First-principles data

* TiCu2Al (space group P6_3/mmc), (10-10) face, thickness t = 3.5 Å: HSE work function 3.64 eV
* La2P2SeS (space group Pnma): r²SCAN volume per atom 24.3 Å³/atom
* TaO (space group Pm-3m), (110) face, thickness t = 15.8 Å: r²SCAN mean nearest-neighbour (NN) spacing 2.047 Å, geometric slab thickness excluding atomic radii 14.50 Å, separation of the closest pair of atoms 1.937 Å
* RhNiCu2Al4 (space group Amm2), neutral Al vacancy (V(Al)) (site 2 of 2), 32-atom simulation cell, with respect to the elemental phases: LDA (remark: doubtful: it includes the strain energy of another functional's geometry) ΔE_f 2.45 eV
* Ga2AlN3 (space group Pm), In dopant on an Al site (In(Al)) (site 2 of 2), sublattice concentration 1/8: MACE-MPA-0 (machine-learned potential) substitutional energy 3.30 eV
* RhGa4 (space group P-42_1c): PBEsol+DMFT largest paramagnetic-state d-shell local moment at long times 0.044 μB, largest equal-time local magnetic moment of any d shell 1.178 μB, mass enhancement m*/m 1.035
* TaNi4P2 (space group P4_2/mnm), (001) face, thickness t = 7.0 Å: PBEsol+DMFT largest paramagnetic-state d-shell local moment at long times 0.118 μB, largest equal-time local magnetic moment of any d shell 0.995 μB, mass enhancement m*/m 1.389
* GaAl4P4As (space group Cm), (010) face, thickness t = 5.8 Å: r2SCAN+D4 (remark: doubtful: it includes the strain energy of another functional's geometry) E_surf 1.15 J m-2
* Hf4ZrS8Te2, 2D sheet: MS0 ionisation energy 5.28 eV
* BaCuBSe3 (space group C2/m), (100) face, thickness t = 10.3 Å: HSE (remark: doubtful: the cells may differ in a second way, such as a distortion that only some of them made, so their differences needn't come from the stated change) E_vac − E_CBM 2.54 eV
* RaAgSF (space group P4/nmm), (100) surface, 4.3 Å film: r²SCAN ionisation energy 4.01 eV
* Ca2In4O7N (space group P1), intermediate pair configuration: r²SCAN (remark: doubtful: it includes the strain energy of another functional's geometry) energy change ΔE on forming the pair from isolated defects 0.067 eV
* HfTiMoNi (space group P4mm): rev-vdW-DF2 DOS within ~0.2 eV of E_F 0.875 states/eV per atom, average electron speed at the Fermi level 3.232 10⁵ m/s
* Mo3Co (space group Pm-3n), Mn dopant on a Co site (Mn(Co)), sublattice concentration 1/8: PBEsol+DMFT largest paramagnetic-state d-shell local moment at long times 1.592 μB, largest equal-time local magnetic moment of any d shell 2.518 μB
* beta′-MoO3 (space group P21/c), Ru substituting for Mo (site 2 of 2), 1 in 8: MS1 total magnetic moment per cell 2 μB, highest spin magnetic moment among all atomic sites 1.047 μB
* CsH (space group P6_3/mmc), (10-10) face, thickness t = 14.9 Å: HSE ionisation energy 2.73 eV